{"compound": "orthorhombic Ta3WS8", "space_group": "#44", "system": "+1.2% (010) biaxial strain", "method": "PBE+D3(BJ)", "remark": "doubtful", "density of states N(E) averaged over approximately EF ± 0.4 eV [states/eV per atom]": 0.509}
{"compound": "In5P4As", "space_group": "R3m", "method": "LAK", "harmonic average of the effective mass of holes over crystal directions [m₀]": 0.202}